DFT results

Ta substituting for Al at the coincidence interface of NiAl(110) with Ru(0001), one solute atom per 0.93 nm², matched at 8:15 surface cells, rotated by 30°, Ru strained by -0.2% and -2.2%; r2SCAN meta-GGA (remark: not checked against measurements; an idealized interface, with no sites tried inside the Ru; the conductor would break within itself first); E_seg^FS, substitutional solute from bulk NiAl to the NiAl fracture surface (negative = bound) -0.27 eV